Within RPBE, a (001) film of indium monotelluride (thickness ~9 Å, Zn replacing the outermost In atoms) is found to have a work function Φ of 4.10 eV.